## NbRh [Pmma, #51]
r²SCAN results
D(E) averaged from about 0.2 eV below to about 0.2 eV above EF: 0.947 states/eV per atom
avg. Fermi velocity vF: 4.212 10⁵ m/s

## Nb2Cr2CN [P4mm]
PBE results
D(E) averaged from about 0.2 eV below to about 0.2 eV above EF: 0.406 states/eV per atom

## PbReSe4 [P3m1, #156], at 0.5 gigapascals
PBE results
D(E) averaged from about 0.2 eV below to about 0.2 eV above EF: 0.733 states/eV per atom
spin polarization around the Fermi energy: 20.40 %
max. atomic spin moment ms: 0.762 μB

## CuIn4 [I4/mmm, #139], [100] axis strained uniaxially by +3%
PBE results
D(E) averaged from about 0.2 eV below to about 0.2 eV above EF: 0.402 states/eV per atom
strain-induced change in total energy: 2.358 meV/atom
σ_uniaxial (tensile > 0): 1.171 GPa

## rock-salt InN [Fm-3m]
AM05 results
remark: doubtful
D(E) averaged from about 0.2 eV below to about 0.2 eV above EF: 0.010 states/eV per atom

## Li3In [I4/mmm, #139]
rSCAN results
D(E) averaged from about 0.2 eV below to about 0.2 eV above EF: 0.349 states/eV per atom
avg. Fermi velocity vF: 7.802 10⁵ m/s

## Pt2CuAl5 [Pm, #6]
rSCAN results
D(E) averaged from about 0.2 eV below to about 0.2 eV above EF: 0.258 states/eV per atom

## rock-salt InAs [Fm-3m, #225]
PBE results
D(E) averaged from about 0.2 eV below to about 0.2 eV above EF: 0.560 states/eV per atom
avg. Fermi velocity vF: 8.264 10⁵ m/s

## Mo3Sb2 [R-3m, #166], at 6 gigapascals
PBE results
D(E) averaged from about 0.2 eV below to about 0.2 eV above EF: 0.771 states/eV per atom

## Ag3Cu3In2 [Pmm2, #25]
RPBE results
D(E) averaged from about 0.2 eV below to about 0.2 eV above EF: 0.314 states/eV per atom

## Ru3Pt [Pmm2], -0.8% uniaxial strain along [010]
PBE results
D(E) averaged from about 0.2 eV below to about 0.2 eV above EF: 1.065 states/eV per atom
avg. Fermi velocity vF: 3.859 10⁵ m/s

## Be2Ta [Fd-3m, #227], at 9 gigapascals
r²SCAN results
D(E) averaged from about 0.2 eV below to about 0.2 eV above EF: 0.533 states/eV per atom